bixbyite lanthanum oxide, Pb_La center, on the 8a site with 6 O neighbours at a mean 2.45 Å | hybrid DFT (HSE06) | shortest Pb–O separation, defect charge +1 2.25 angstrom | displacement of Pb from the lattice site in charge state +1 0.00 angstrom | shortest Pb–O separation, defect charge -2 2.54 angstrom | displacement of Pb from the lattice site in charge state -2 0.44 angstrom | shortest Pb–O separation, defect charge -3 2.53 angstrom | displacement of Pb from the lattice site in charge state -3 0.77 angstrom